Calculated properties

Formula, Space group, Case, Method, Result
LaAlSi, I4_1md, "neutral La_Al, supercell size: 30 atoms", r²SCAN, mean outward displacement of first-shell atoms from the defect site 0.189 angstrom; greatest distance moved by any host atom 0.262 angstrom
CuInTe2(11-20), P3m1, film thickness 8.8 Å, PET-MAD-S 1.6 (machine-learned potential), γ_surf 0.30 J/m²